| Crystal | Symmetry | Theory | Result |
|---|---|---|---|
| Ba3TiIr2O9 | P6_3/mmc | r²SCAN | Fermi-level density of states g(EF) in the presence of SOC 0.17 per eV per atom |
| Ti8V2Fe | C2/m | r²SCAN+SOC | anisotropy constant K 0.022 MJ/m³; magnetocrystalline anisotropy energy 0.0083 meV per magnetic atom |